Calculated properties

| crystal | symmetry | case | functional | remark | result |
|---|---|---|---|---|---|
| 4H-SiC | P6_3mc, hexagonal | (C(i)–Mg(Si)) defect complex, 4H polytype, charge -1, spin 1/2, on the quasi-cubic site of Si, about Cs symmetry, nucleus: Si with 4 C at 1.82 to 1.91 Å, 3.28 Å from the atom with the most spin, mean of 2 alike | PBEsol on HSE06 geometries | rough, as it's sensitive to the k-mesh; the isotropic part lacks core polarization | isotropic ²⁹Si hyperfine coupling a -13.6 MHz; axial ²⁹Si hyperfine coupling b (A∥ = a + 2b) -0.20 MHz |
| amorphous In-Ga-O with In:Ga = 1:5 | - | Ga atom (neighbours O at 1.81, 1.83, 1.86 and 1.88 Å; nearest metal Ga at 2.82 Å), quenched structure 7, no defects | HSE06 ΔSCF on r2SCAN geometries | not checked against measurements; a learned potential made the glass | core-level Ga 2p binding-energy shift (relative to its element's mean in the defect-free film) 0.12 eV |
| gaseous GaCl2(Me-amd) | - | name: dichloro(N,N'-dimethylacetamidinato)gallium | binary-encounter-Bethe (BEB) theory on G0W0 levels//ωB97X-D3(BJ) | not checked against measurements | total electron-impact ionization cross section at 10 eV 0.151 Å²; total electron-impact ionization cross section at 12 eV 0.880 Å²; total electron-impact ionization cross section at 15 eV 3.49 Å²; total electron-impact ionization cross section at 20 eV 8.90 Å²; total electron-impact ionization cross section at 30 eV 16.6 Å²; total electron-impact ionization cross section at 50 eV 22.9 Å² |
| Ni2Al3 | P-3m1 | Au migration by the vacancy mechanism, on Al's site, paired with a vacancy of Al | PBEsol on r2SCAN geometries | not checked against measurements; the host rearranges differently round the pair and the lone vacancy; in the lowest pair an atom of Ni has filled the Al vacancy and left its own site empty | solute-vacancy binding energy (positive if they attract) 0.36 eV |
| HF attack on a Ge(OH)3-OGe(OH)3 cluster representing GeO2 with Ge–O bond rupture in aqueous medium | - | 4 additional explicit water molecules, 1 M etchant, associative mechanism | ωB97M-V/SMD//B3LYP-D4 | this method missed its lab check; the change with temperature is unreliable | Gibbs energy barrier at 80 °C (largest rise from the reactants or any minimum reached first, even off the path) 46.5 kJ/mol; log10 of the Eyring rate per bond in s⁻¹ (80 °C, 1 mol/L of etchant) 6.0 |
| MgO | Fm-3m, cubic | (Ti(Mg)–B(Mg)) defect complex, charge 0, spin 3/2, about C1 symmetry, nucleus: O with 1 B at 1.51 Å, 4 Mg at 2.03 to 2.43 Å and 1 Ti at 2.26 Å, 2.26 Å from the atom with the most spin | PBEsol on HSE06 geometries | a state with opposed spins is lower; the ground state is unsure | isotropic ¹⁷O hyperfine coupling a -26.3 MHz; axial ¹⁷O hyperfine coupling b (A∥ = a + 2b) -1.83 MHz; quadrupole coupling eQVzz/h of ¹⁷O -3.92 MHz; net spin on the atom (in its Voronoi cell) 0.100 electrons |
| gaseous GeMe3(dmp) | - | name: (3-dimethylaminopropyl)trimethylgermane | ωB97M-V//ωB97X-D3(BJ) | - | N 2p share of the orbital emptied by vertical ionization 66 %; H 1s share of the orbital emptied by vertical ionization 22 %; C 2p share of the orbital emptied by vertical ionization 6 %; N 2s share of the orbital emptied by vertical ionization 4 %; root-mean-square radius of the orbital emptied by vertical ionization 1.5 Å |
| single interstitial Be atom in a-MoN | - | atom relaxed after insertion at the largest voids, unweighted mean over sites | PBEsol on r2SCAN geometries | not checked against measurements; a learned potential made the glass; an estimate, as the glass settled further at some sites | solution energy (against bulk Be) -0.73 eV |